crystal & system & method & remark & result \\
\hline
the gas-phase reaction SbI3 + H2O → SbI2(OH) + HI & - & transition-state theory on r²SCAN-D4//PBE0-D3(BJ) & not checked against measurements; the saddle lies below the separated products; the barrier from the reactants' complex may be much higher & log10(k$_{obs}$/s⁻¹) under pseudo-first-order conditions, 100 Pa co-reactant, 200 °C -2.9; log10(k$_{obs}$/s⁻¹) under pseudo-first-order conditions, 100 Pa co-reactant, 300 °C -1.9; log10(k$_{obs}$/s⁻¹) under pseudo-first-order conditions, 100 Pa co-reactant, 400 °C -1.2 \\
gas-phase reaction AuMe3(PMe3) + NH3 → AuMe2(NH2)(PMe3) + CH4 & - & transition-state theory on ωB97M-V//PBE0-D3(BJ) & not checked against measurements; the barrier from the reactants' complex may be much higher & log10(k$_{obs}$/s⁻¹) under pseudo-first-order conditions, 100 Pa co-reactant, 200 °C -16.4; log10(k$_{obs}$/s⁻¹) under pseudo-first-order conditions, 100 Pa co-reactant, 300 °C -13.0; log10(k$_{obs}$/s⁻¹) under pseudo-first-order conditions, 100 Pa co-reactant, 400 °C -10.6 \\
gas-phase reaction Y(EtCp)3 + H2O → Y(EtCp)2(OH) + EtCpH & - & transition-state theory on ωB97M-V//PBE0-D3(BJ) & not checked against measurements; the saddle lies below the separated products; the barrier from the reactants' complex may be much higher & log10(k$_{obs}$/s⁻¹) under pseudo-first-order conditions, 100 Pa co-reactant, 200 °C 0.8; log10(k$_{obs}$/s⁻¹) under pseudo-first-order conditions, 100 Pa co-reactant, 300 °C 1.0; log10(k$_{obs}$/s⁻¹) under pseudo-first-order conditions, 100 Pa co-reactant, 400 °C 1.1 \\
gas-phase reaction RhCl3 + SiH4 → RhHCl2 + SiH3Cl & - & transition-state theory on r²SCAN-D4//PBE0-D3(BJ) & not checked against measurements; a ground state's spin is unsure; the reactants first form a complex; the products need a change of spin; a lower saddle may have been missed; oxidative addition wasn't searched; at the collision or kT/h limit & log10(k$_{obs}$/s⁻¹) under pseudo-first-order conditions, 100 Pa co-reactant, 300 °C 6.8; log10(k$_{obs}$/s⁻¹) under pseudo-first-order conditions, 100 Pa co-reactant, 400 °C 6.8 \\
gas-phase reaction Bi(OiPr)3 + H2O → Bi(OH)(OiPr)2 + iPrOH & - & transition-state theory on CCSD(T)//PBE0-D3(BJ) & not checked against measurements; the barrier from the reactants' complex may be much higher & log10(k$_{obs}$/s⁻¹) under pseudo-first-order conditions, 100 Pa co-reactant, 200 °C -0.3; log10(k$_{obs}$/s⁻¹) under pseudo-first-order conditions, 100 Pa co-reactant, 300 °C 0.2; log10(k$_{obs}$/s⁻¹) under pseudo-first-order conditions, 100 Pa co-reactant, 400 °C 0.5 \\
gas-phase reaction Ir(MeCp)(CO)2 + H2 → IrH(CO)2 + MeCpH & - & transition-state theory on CCSD(T)//PBE0-D3(BJ) & not checked against measurements; the saddle lies below the separated products; oxidative addition wasn't searched & log10(k$_{obs}$/s⁻¹) under pseudo-first-order conditions, 100 Pa co-reactant, 200 °C -14.2; log10(k$_{obs}$/s⁻¹) under pseudo-first-order conditions, 100 Pa co-reactant, 300 °C -11.1; log10(k$_{obs}$/s⁻¹) under pseudo-first-order conditions, 100 Pa co-reactant, 400 °C -8.9 \\
the gas-phase reaction Ti(NEtMe)4 + H2O → Ti(NEtMe)3(OH) + HNEtMe & - & transition-state theory on ωB97M(2)//PBE0-D3(BJ) & not checked against measurements; the barrier from the reactants' complex may be much higher & log10(k$_{obs}$/s⁻¹) under pseudo-first-order conditions, 100 Pa co-reactant, 200 °C 0.2; log10(k$_{obs}$/s⁻¹) under pseudo-first-order conditions, 100 Pa co-reactant, 300 °C 0.4; log10(k$_{obs}$/s⁻¹) under pseudo-first-order conditions, 100 Pa co-reactant, 400 °C 0.6 \\
gas-phase reaction Ga(tBu)3 + NH3 → Ga(tBu)2(NH2) + isobutane & - & transition-state theory on ωB97M-V//PBE0-D3(BJ) & not checked against measurements; the barrier from the reactants' complex may be much higher & log10(k$_{obs}$/s⁻¹) under pseudo-first-order conditions, 100 Pa co-reactant, 200 °C -5.0; log10(k$_{obs}$/s⁻¹) under pseudo-first-order conditions, 100 Pa co-reactant, 300 °C -3.7; log10(k$_{obs}$/s⁻¹) under pseudo-first-order conditions, 100 Pa co-reactant, 400 °C -2.8 \\
gas-phase reaction SiMe3(NMe2) + HF → SiMe2F(NMe2) + CH4 & - & transition-state theory on PBE0-D3(BJ) & not checked against measurements; the barrier from the reactants' complex may be much higher & log10(k$_{obs}$/s⁻¹) under pseudo-first-order conditions, 100 Pa co-reactant, 200 °C -11.7; log10(k$_{obs}$/s⁻¹) under pseudo-first-order conditions, 100 Pa co-reactant, 300 °C -9.3; log10(k$_{obs}$/s⁻¹) under pseudo-first-order conditions, 100 Pa co-reactant, 400 °C -7.6 \\
gas-phase reaction HfMe4 + H2O → HfMe3(OH) + CH4 & - & transition-state theory on CCSD(T)//PBE0-D3(BJ) & not checked against measurements; a structure keeps a stray imaginary mode; the reactants first form a complex; the barrier from the reactants' complex may be much higher & log10(k$_{obs}$/s⁻¹) under pseudo-first-order conditions, 100 Pa co-reactant, 200 °C 3.7; log10(k$_{obs}$/s⁻¹) under pseudo-first-order conditions, 100 Pa co-reactant, 300 °C 3.6; log10(k$_{obs}$/s⁻¹) under pseudo-first-order conditions, 100 Pa co-reactant, 400 °C 3.6 \\
the gas-phase reaction IrCp(C2H4)2 + NH3 → Ir(NH2)(C2H4)2 + CpH & - & transition-state theory on ωB97M-V//PBE0-D3(BJ) & not checked against measurements; the saddle lies below the separated products; the barrier from the reactants' complex may be much higher & log10(k$_{obs}$/s⁻¹) under pseudo-first-order conditions, 100 Pa co-reactant, 200 °C -17.1; log10(k$_{obs}$/s⁻¹) under pseudo-first-order conditions, 100 Pa co-reactant, 300 °C -13.8; log10(k$_{obs}$/s⁻¹) under pseudo-first-order conditions, 100 Pa co-reactant, 400 °C -11.5 \\
the gas-phase reaction MgEt2 + H2O → MgEt(OH) + C2H6 & - & transition-state theory on r²SCAN-D4//PBE0-D3(BJ) & not checked against measurements; the reactants first form a complex; the barrier from the reactants' complex may be much higher & log10(k$_{obs}$/s⁻¹) under pseudo-first-order conditions, 100 Pa co-reactant, 400 °C 6.9 \\
the gas-phase reaction GaMe3 + H2O → GaMe2(OH) + CH4 & - & transition-state theory on r²SCAN-D4//PBE0-D3(BJ) & not checked against measurements; the barrier from the reactants' complex may be much higher & log10(k$_{obs}$/s⁻¹) under pseudo-first-order conditions, 100 Pa co-reactant, 200 °C -0.5; log10(k$_{obs}$/s⁻¹) under pseudo-first-order conditions, 100 Pa co-reactant, 300 °C 0.1; log10(k$_{obs}$/s⁻¹) under pseudo-first-order conditions, 100 Pa co-reactant, 400 °C 0.6 \\
gas-phase reaction WOF4 + SiH4 → W(O)HF3 + SiH3F & - & transition-state theory on PBE0-D3(BJ) & not checked against measurements & log10(k$_{obs}$/s⁻¹) under pseudo-first-order conditions, 100 Pa co-reactant, 200 °C -7.8; log10(k$_{obs}$/s⁻¹) under pseudo-first-order conditions, 100 Pa co-reactant, 300 °C -5.9; log10(k$_{obs}$/s⁻¹) under pseudo-first-order conditions, 100 Pa co-reactant, 400 °C -4.6 \\
the gas-phase reaction Ti(OEt)4 + H2 → TiH(OEt)3 + EtOH & - & transition-state theory on CCSD(T)//PBE0-D3(BJ) & not checked against measurements; the saddle lies below the separated products & log10(k$_{obs}$/s⁻¹) under pseudo-first-order conditions, 100 Pa co-reactant, 200 °C -12.4; log10(k$_{obs}$/s⁻¹) under pseudo-first-order conditions, 100 Pa co-reactant, 300 °C -9.6; log10(k$_{obs}$/s⁻¹) under pseudo-first-order conditions, 100 Pa co-reactant, 400 °C -7.7 \\
gas-phase reaction ScEt3 + NH3 → ScEt2(NH2) + C2H6 & - & transition-state theory on r²SCAN-D4//PBE0-D3(BJ) & not checked against measurements; the reactants first form a complex; the barrier from the reactants' complex may be much higher & log10(k$_{obs}$/s⁻¹) under pseudo-first-order conditions, 100 Pa co-reactant, 400 °C 6.4 \\
the gas-phase reaction Rh(Me-amd)3 + H2 → RhH(Me-amd)2 + HMe-amd & Me-amd: N,N'-dimethylacetamidinato & transition-state theory on ωB97M(2)//PBE0-D3(BJ) & not checked against measurements; oxidative addition wasn't searched & log10(k$_{obs}$/s⁻¹) under pseudo-first-order conditions, 100 Pa co-reactant, 200 °C -7.1; log10(k$_{obs}$/s⁻¹) under pseudo-first-order conditions, 100 Pa co-reactant, 300 °C -5.1; log10(k$_{obs}$/s⁻¹) under pseudo-first-order conditions, 100 Pa co-reactant, 400 °C -3.7 \\
the gas-phase reaction In(OiPr)3 + H2S → In(OiPr)2(SH) + iPrOH & - & transition-state theory on PBE0-D3(BJ) & not checked against measurements; the reactants first form a complex; the barrier from the reactants' complex may be much higher; at the collision or kT/h limit & log10(k$_{obs}$/s⁻¹) under pseudo-first-order conditions, 100 Pa co-reactant, 200 °C 6.8 \\
gas-phase reaction PtMe2(cod) + H2O → PtMe(OH)(cod) + CH4 & cod: 1,5-cyclooctadiene & transition-state theory on ωB97M-V//PBE0-D3(BJ) & not checked against measurements; the barrier from the reactants' complex may be much higher & log10(k$_{obs}$/s⁻¹) under pseudo-first-order conditions, 100 Pa co-reactant, 200 °C -12.7; log10(k$_{obs}$/s⁻¹) under pseudo-first-order conditions, 100 Pa co-reactant, 300 °C -10.1; log10(k$_{obs}$/s⁻¹) under pseudo-first-order conditions, 100 Pa co-reactant, 400 °C -8.2 \\
gas-phase reaction MoCp(allyl)(CO)2 + NH3 → Mo(allyl)(NH2)(CO)2 + CpH & - & transition-state theory on r²SCAN-D4//PBE0-D3(BJ) & not checked against measurements; the saddle lies below the separated products; the barrier from the reactants' complex may be much higher & log10(k$_{obs}$/s⁻¹) under pseudo-first-order conditions, 100 Pa co-reactant, 200 °C -18.0; log10(k$_{obs}$/s⁻¹) under pseudo-first-order conditions, 100 Pa co-reactant, 300 °C -14.4; log10(k$_{obs}$/s⁻¹) under pseudo-first-order conditions, 100 Pa co-reactant, 400 °C -11.9 \\
the gas-phase reaction In(NEtMe)3 + H2O → In(NEtMe)2(OH) + HNEtMe & - & transition-state theory on PBE0-D3(BJ) & not checked against measurements; the saddle lies below the separated products; the reactants first form a complex; the barrier from the reactants' complex may be much higher; at the collision or kT/h limit & log10(k$_{obs}$/s⁻¹) under pseudo-first-order conditions, 100 Pa co-reactant, 200 °C 7.0 \\
the gas-phase reaction WOBr4 + NH3 → WOBr3(NH2) + HBr & - & transition-state theory on ωB97M(2)//ωB97M-V & not checked against measurements; the program warned about an electronic state; the barrier from the reactants' complex may be much higher & log10(k$_{obs}$/s⁻¹) under pseudo-first-order conditions, 100 Pa co-reactant, 200 °C -4.5; log10(k$_{obs}$/s⁻¹) under pseudo-first-order conditions, 100 Pa co-reactant, 300 °C -3.3; log10(k$_{obs}$/s⁻¹) under pseudo-first-order conditions, 100 Pa co-reactant, 400 °C -2.5 \\
the gas-phase reaction Al(NEt2)3 + H2S → Al(NEt2)2(SH) + HNEt2 & - & transition-state theory on ωB97M(2)//PBE0-D3(BJ) & not checked against measurements; the reactants first form a complex; the barrier from the reactants' complex may be much higher & log10(k$_{obs}$/s⁻¹) under pseudo-first-order conditions, 100 Pa co-reactant, 200 °C 2.5; log10(k$_{obs}$/s⁻¹) under pseudo-first-order conditions, 100 Pa co-reactant, 300 °C 2.4; log10(k$_{obs}$/s⁻¹) under pseudo-first-order conditions, 100 Pa co-reactant, 400 °C 2.3 \\
the gas-phase reaction Sn(tBu)(NMe2)3 + HF → SnF(NMe2)3 + isobutane & - & transition-state theory on PBE0-D3(BJ) & not checked against measurements; the barrier from the reactants' complex may be much higher & log10(k$_{obs}$/s⁻¹) under pseudo-first-order conditions, 100 Pa co-reactant, 200 °C -8.8; log10(k$_{obs}$/s⁻¹) under pseudo-first-order conditions, 100 Pa co-reactant, 300 °C -6.9; log10(k$_{obs}$/s⁻¹) under pseudo-first-order conditions, 100 Pa co-reactant, 400 °C -5.5 \\
gas-phase reaction Cu(dmap)2 + H2 → CuH(dmap) + Hdmap & dmap: 1-dimethylamino-2-propoxo & transition-state theory on ωB97M-V//PBE0-D3(BJ) & not checked against measurements; the saddle lies below the separated products; oxidative addition wasn't searched & log10(k$_{obs}$/s⁻¹) under pseudo-first-order conditions, 100 Pa co-reactant, 200 °C -8.1; log10(k$_{obs}$/s⁻¹) under pseudo-first-order conditions, 100 Pa co-reactant, 300 °C -6.0; log10(k$_{obs}$/s⁻¹) under pseudo-first-order conditions, 100 Pa co-reactant, 400 °C -4.6 \\
gas-phase reaction SiH3Me + NH3 → SiH2Me(NH2) + H2 & - & transition-state theory on ωB97M-V//PBE0-D3(BJ) & not checked against measurements; the barrier from the reactants' complex may be much higher & log10(k$_{obs}$/s⁻¹) under pseudo-first-order conditions, 100 Pa co-reactant, 200 °C -15.5; log10(k$_{obs}$/s⁻¹) under pseudo-first-order conditions, 100 Pa co-reactant, 300 °C -12.2; log10(k$_{obs}$/s⁻¹) under pseudo-first-order conditions, 100 Pa co-reactant, 400 °C -9.9 \\
gas-phase reaction TiCp(NMe2)3 + SiH4 → TiCpH(NMe2)2 + SiH3(NMe2) & - & transition-state theory on ωB97M-V//PBE0-D3(BJ) & not checked against measurements; a lower saddle may have been missed & log10(k$_{obs}$/s⁻¹) under pseudo-first-order conditions, 100 Pa co-reactant, 200 °C -8.5; log10(k$_{obs}$/s⁻¹) under pseudo-first-order conditions, 100 Pa co-reactant, 300 °C -6.8; log10(k$_{obs}$/s⁻¹) under pseudo-first-order conditions, 100 Pa co-reactant, 400 °C -5.6 \\
gas-phase reaction V(NEt2)4 + NH3 → V(NH2)(NEt2)3 + HNEt2 & - & transition-state theory on ωB97M(2)//PBE0-D3(BJ) & not checked against measurements; the barrier from the reactants' complex may be much higher & log10(k$_{obs}$/s⁻¹) under pseudo-first-order conditions, 100 Pa co-reactant, 200 °C -6.9; log10(k$_{obs}$/s⁻¹) under pseudo-first-order conditions, 100 Pa co-reactant, 300 °C -5.4; log10(k$_{obs}$/s⁻¹) under pseudo-first-order conditions, 100 Pa co-reactant, 400 °C -4.4 \\
gas-phase reaction SiH3(NsBu2) + H2O → SiH2(NsBu2)(OH) + H2 & - & transition-state theory on ωB97M(2)//PBE0-D3(BJ) & not checked against measurements; the barrier from the reactants' complex may be much higher & log10(k$_{obs}$/s⁻¹) under pseudo-first-order conditions, 100 Pa co-reactant, 200 °C -13.8; log10(k$_{obs}$/s⁻¹) under pseudo-first-order conditions, 100 Pa co-reactant, 300 °C -11.1; log10(k$_{obs}$/s⁻¹) under pseudo-first-order conditions, 100 Pa co-reactant, 400 °C -9.2 \\
the gas-phase reaction Rh(iPr-amd)(chd) + H2 → RhH(chd) + HiPr-amd & chd: 1,3-cyclohexadiene, iPr-amd: N,N'-diisopropylacetamidinato & transition-state theory on r²SCAN-D4//PBE0-D3(BJ) & not checked against measurements; the saddle lies below the separated products; oxidative addition wasn't searched & log10(k$_{obs}$/s⁻¹) under pseudo-first-order conditions, 100 Pa co-reactant, 200 °C -5.8; log10(k$_{obs}$/s⁻¹) under pseudo-first-order conditions, 100 Pa co-reactant, 300 °C -2.8; log10(k$_{obs}$/s⁻¹) under pseudo-first-order conditions, 100 Pa co-reactant, 400 °C -0.7 \\
gas-phase reaction CrCp2 + H2O → CrCp(OH) + CpH & - & transition-state theory on ωB97M-V//PBE0-D3(BJ) & not checked against measurements; unsure, as CCSD(T) disagrees; a ground state's spin is unsure; the products need a change of spin; the barrier from the reactants' complex may be much higher & log10(k$_{obs}$/s⁻¹) under pseudo-first-order conditions, 100 Pa co-reactant, 200 °C -13.3; log10(k$_{obs}$/s⁻¹) under pseudo-first-order conditions, 100 Pa co-reactant, 300 °C -10.6; log10(k$_{obs}$/s⁻¹) under pseudo-first-order conditions, 100 Pa co-reactant, 400 °C -8.6 \\
gas-phase reaction Rh(C5Me5)(chd) + NH3 → Rh(NH2)(chd) + C5Me5H & chd: 1,3-cyclohexadiene & transition-state theory on ωB97M-V//PBE0-D3(BJ) & not checked against measurements; the saddle lies below the separated products; the barrier from the reactants' complex may be much higher & log10(k$_{obs}$/s⁻¹) under pseudo-first-order conditions, 100 Pa co-reactant, 200 °C -19.4; log10(k$_{obs}$/s⁻¹) under pseudo-first-order conditions, 100 Pa co-reactant, 300 °C -15.7; log10(k$_{obs}$/s⁻¹) under pseudo-first-order conditions, 100 Pa co-reactant, 400 °C -13.1 \\